Simulation summary

Calculations on GaAl5 (#187) with r2SCAN (remark: doubtful) yield a density of states within about 0.2 eV of the Fermi level of 0.348 states/eV per atom.